Simulation summary

A-type La2O3, Y_La, charge -1, spin 1/2, about Cs symmetry, nucleus: La with 7 O at 2.30 to 2.76 Å, 6.74 Å from the atom with the most spin by HSE (remark: hardly checked against measurements for such a metal; the defect's images may have set the spin's place; the orbital term is left out, and may be large; the isotropic part lacks core polarization) -> principal ¹³⁹La hyperfine value (smallest in size) 16.2 MHz, principal ¹³⁹La hyperfine value (middle in size) 16.7 MHz, principal ¹³⁹La hyperfine value (largest in size) 17.2 MHz